First-principles data

Formula  Space group  System  Theory  Result
trigonal LuF₃  P3̄m1  substitutional Zr impurity at the Lu site (Zr_{Lu}), (0001)-oriented, in-plane biaxial strain of +1.2%, 1 of 9 sites doped  MACE-MPA-0 (machine-learned potential)  ΔE_sub 2.06 eV
HfO₂  -  slab model of the (001) surface, approx. thickness 8 Å, S instead of the outermost O  GGA-PBE  CBM depth below vacuum 5.02 eV